Computed values

ZrGe2C3 (Imm2) (on the lattice of ZrSi2C3) was studied in B3LYP, where its computed lowest direct bandgap equals 1.896 eV.